Simulation summary

- beta1-Cu3Al (Fm-3m), +0.75% uniaxial deformation along [111]: BLYP density of states within about 0.2 eV of the Fermi energy 0.271 states/eV per atom, average electron speed at the Fermi level 12.01 10⁵ m/s, E(ε) − E(0) 0.582 meV per atom, uniaxial stress σ (positive in tension) 1.814 GPa
- Ti5MoCo4 (P4/mmm): DFT (PBEsol) density of states within about 0.2 eV of the Fermi energy 1.008 states/eV per atom, arithmetic mean of the Voigt and Reuss shear moduli 49.33 GPa, Young's modulus E in the Hill approximation 136.3 GPa, C11 246.9 GPa, C12 200.8 GPa, C13 127.3 GPa
- SrRuO3 (I4/mcm), +2% uniaxial strain along [001], other dimensions held: AM05 density of states within about 0.2 eV of the Fermi energy 0.553 states/eV per atom, spin polarization around the Fermi energy -12.22 %, maximum spin magnetic moment on a single atom 1.141 Bohr magnetons [experimental value: unstrained SrRuO3 (perovskite, Pnma): ordered moment 1.4 μB (for Ru, neutron diffraction)]
- CSi3 (P2/m): optB88-vdW density of states within about 0.2 eV of the Fermi energy 0.181 states/eV per atom
- CaCu2As2 (I4/mmm): DFT (PBEsol) density of states within about 0.2 eV of the Fermi energy 0.377 states/eV per atom, intraband plasma frequency ωp (isotropic average) 4.507 eV, Drude ħω_p (ab-plane component) 4.325 eV, Drude plasma energy ħω_p along the c axis 4.850 eV, bulk resistivity × MFP, directional mean 14.77 10⁻¹⁶ Ω m², ρλ perpendicular to the c-axis 16.51 10⁻¹⁶ Ω m²
- Ta2Ru3C2N3 (P3m1): r2SCAN meta-GGA density of states within about 0.2 eV of the Fermi energy 0.478 states/eV per atom
- Sc2RuIr (P4/mmm), on the lattice of Sc2RuNi: DFT-LDA (remark: doubtful) density of states within about 0.2 eV of the Fermi energy 0.342 states/eV per atom
- Ta5V (P4/mmm): HSEsol density of states within about 0.2 eV of the Fermi energy 1.129 states/eV per atom